{"formula": "clean C54-TiSi₂(001)", "case": "tricarbonyl(trimethylenemethane)ruthenium adsorbed on a full inhibitor layer of pyridine (bound by pyridine → C5H4N* + H*; 3.8 per nm²), 1.57 nm² of surface per supercell", "xc": "r²SCAN+rVV10", "remark": "the slab has a lower form", "shortest distance from the molecule's C to an inhibitor's H [Å]": 2.61, "h(Ru) of the precursor above the uppermost heavy atom of the unperturbed layer [Å]": 1.9, "total Bader charge of the adsorbed molecule [e]": -0.03}
{"formula": "bare W(110)", "case": "tricarbonyl(cycloheptatriene)molybdenum adsorbed on a full inhibitor layer of bis(dimethylamino)dimethylsilane (bound by SiMe2(NMe2)2 → SiC4H12N* + C2H6N*; 1.3 per nm²), 1.48 nm² cell", "xc": "r²SCAN+rVV10", "remark": "it binds more strongly between the inhibitors", "shortest distance from the molecule's C to an inhibitor's H [Å]": 2.69, "h(Mo) of the precursor above the uppermost heavy atom of the unperturbed layer [Å]": 3.1, "total Bader charge of the adsorbed molecule [e]": -0.10}